DFT results

Within MACE-MPA-0 (machine-learned potential), Ge_{Si} (site 1 of 4) in monoclinic ordered Sn0.2Si0.8C in Cm, No. 8 (1 out of 12) is found to have a substitutional energy of 1.21 eV.

Within PBEsol, Ga_{Sn} in cubic Bi2HgSn in Fm-3m, No. 225 (1 out of 8) (remark: doubtful) is found to have a substitutional energy of 0.08 eV.

Within PET-OMAD-S (machine-learned potential), Ga substituting for Si in Rh2CuSi in P4/mmm (1 in 8) is found to have a substitutional energy of 0.79 eV.

Sb_{Te} (next to 4 Hg) in tetragonal ordered Cd0.2Hg0.8Te in I-4, No. 82 (1 out of 15) was studied in HSE06, where its substitutional energy equals 1.26 eV.

Te_{As} in monoclinic As2BK3 in C2/c, No. 15 (1 out of 8) was studied in vdW-DF2 (remark: doubtful: it includes the strain energy of another functional's geometry), where its substitutional energy equals 0.60 eV.

Al_{Si} (site 3 of 3) in rhombohedral CGe6Si7 in R3, No. 146 (1 out of 14) was studied in AM05 (remark: doubtful: it includes the strain energy of another functional's geometry), where its substitutional energy equals 0.80 eV.

Cd_{Al} in tetragonal AlN2Y in P-4m2, No. 115 (1 out of 8) was studied in PET-OMAD-S (machine-learned potential), where its substitutional energy equals 3.20 eV.

Cs_{Ba} in orthorhombic Ba2O6RuTi in Cmmm, No. 65 (1 out of 6) was studied in vdW-DF2 (remark: doubtful: it includes the strain energy of another functional's geometry), where its substitutional energy equals 4.48 eV.

Within MACE-MPA-0 (machine-learned potential), Sc_{Cu} in chalcopyrite copper aluminum diselenide (1 out of 8) is found to have a substitutional energy of -0.69 eV.

Within HSE06, Au substituting for Zn (site 4 of 5) in MgZn5S3Se3 in Cm (1 in 15) is found to have a substitutional energy of 3.01 eV.

Al_{Si} in anticotunnite magnesium silicide (1 out of 16) was studied in r²SCAN, where its substitutional energy equals 1.00 eV.

Ni substituting for Nb in Sr2AlNbO6 in Fm-3m (1 in 4) was studied in TM (remark: doubtful: it includes the strain energy of another functional's geometry), where its substitutional energy equals 9.17 eV.

Within OFR2, Se_{O} in antiperovskite rubidium auride oxide in Pm-3m, No. 221 (1 out of 7) (remark: doubtful: it includes the strain energy of another functional's geometry) is found to have a substitutional energy of 0.31 eV.

Within PBEsol, Fe_{Cr} in monoclinic CCrHfN in Cm, No. 8 (1 out of 8) (remark: doubtful) is found to have a substitutional energy of 0.90 eV.

Within r²SCAN, Ge_{Sb} in tetragonal Au4Ba2Ga3Sb in P-4m2, No. 115 (1 out of 4) is found to have a substitutional energy of 0.22 eV.

Within HSE06, P_{N} (site 4 of 4) in trigonal N3Ti2Zr in P-3m1, No. 164 (1 out of 24) is found to have a substitutional energy of 4.29 eV.

Within r²SCAN, As_{Se} (next to 4 Zn) in orthorhombic ordered Cd0.25Zn0.75Se0.5Te0.5 in Pmm2, No. 25 (1 out of 8) is found to have a substitutional energy of 1.95 eV.

Within r²SCAN+rVV10, O_{S} in triclinic SSeSi in P-1, No. 2 (1 out of 12) (remark: doubtful: it includes the strain energy of another functional's geometry) is found to have a substitutional energy of -2.40 eV.

Within mBEEF, Nb substituting for Ag in chalcopyrite AgGaS2 in I-42d (1 in 8) (remark: doubtful: it includes the strain energy of another functional's geometry) is found to have a substitutional energy of 2.29 eV.

Sb_{Bi} (site 2 of 4) in monoclinic Bi4GeS7 in Cm, No. 8 (1 out of 12) was studied in r²SCAN+rVV10, where its substitutional energy equals 0.33 eV.

Au_{Cu} (site 1 of 2) in hexagonal Cu6GaZn in P-6m2, No. 187 (1 out of 18) was studied in r²SCAN+SOC, where its substitutional energy equals -0.02 eV.

Within PBEsol, Cl_{Br} (next to 6 K) in trigonal Br3CsK2 in P-3m1, No. 164 (1 out of 12) is found to have a substitutional energy of -0.23 eV.

Co_{Si} in silicon-III (1 out of 64) was studied in GAM (remark: doubtful), where its substitutional energy equals 1.42 eV.

Within SOGGA, Ac_{Ba} in rhombohedral Ba2LaO6Ta in R-3, No. 148 (1 out of 8) is found to have a substitutional energy of 0.58 eV.

Cl_{Te} in monoclinic ordered CdS0.75Te0.25 in Cm, No. 8 (1 out of 4) was studied in HSE06, where its substitutional energy equals 0.16 eV.

Within HSE06, Ag substituting for Cu (site 1 of 3) in Ca4Cu3Al in Pmm2 (1 in 12) is found to have a substitutional energy of -0.33 eV.

Ga_{Si} in orthorhombic strontium orthosilicate (Sr2SiO4) in Fddd, No. 70 (1 out of 6) was studied in PBEsol, where its substitutional energy equals 5.93 eV.

Te_{S} in orthorhombic AgBrHgS in Pmma, No. 51 (1 out of 8) was studied in r²SCAN, where its substitutional energy equals 0.24 eV.

Within HSE06, Nb substituting for Ru in FeSi-type RuSi in P213 (1 in 16) (remark: doubtful: it includes the strain energy of another functional's geometry) is found to have a substitutional energy of 1.77 eV.

P substituting for Ge in Sr4GeTeI2 in P2/m (1 in 4) was studied in HSE06, where its substitutional energy equals -1.30 eV.

La_{Sr} (site 1 of 2) in tetragonal BrClCuO2Sr2 in I4mm, No. 107 (1 out of 10) was studied in PBEsol, where its substitutional energy equals -1.61 eV.

Within PET-OMat-S (machine-learned potential), Re_{Pt} in L12 Ni3Pt in Pm-3m, No. 221 (1 out of 8) is found to have a substitutional energy of 0.45 eV.